| crystal | system | functional | remark | result |
|---|---|---|---|---|
| rutile TiO2 with 2 Sr_Ti and 2 V_O per 8-f.u. cell | lowest-energy configuration found, relaxed to zero stress, space group P1, parent rutile axes with a ≤ b | r²SCAN+rVV10 | this method missed its lab check; the rutile cell is probably only metastable; the rutile cell is partly reconstructed; functionals give different forms of the rutile cell; undoped rutile TiO2 comes out much too soft | soft phonon frequency for polarization along a 73 1/cm; polar soft-mode frequency ω_SM along b 251 1/cm; soft phonon frequency for polarization along c 306 1/cm; relative contribution of the soft mode to the lattice dielectric constant along a 0.18; soft-mode share of the b-axis lattice permittivity 0.10; c-axis soft-mode contribution normalized to the c-axis ionic dielectric constant 0.08 |
| clean Mo(110) | bis(ethylbenzene)molybdenum adsorbed on a full inhibitor layer of (dimethylamino)trimethylsilane (bound by SiMe3(NMe2) → SiC5H14N* + ½ H2; 2.0 per nm²), less one molecule per cell,, lateral cell area: 1.54 nm² | transition-state theory on optB88-vdW//r²SCAN+rVV10 | not checked against measurements; a structure isn't fully relaxed; with estimated vibrations | E_a(molecular desorption, 250 °C) in the Arrhenius rate law 3.10 eV; 150 °C rate constant for desorption as the intact molecule, as log10(k/s⁻¹) -17.9; 250 °C rate constant for desorption as the intact molecule, as log10(k/s⁻¹) -10.8; 350 °C rate constant for desorption as the intact molecule, as log10(k/s⁻¹) -6.1 |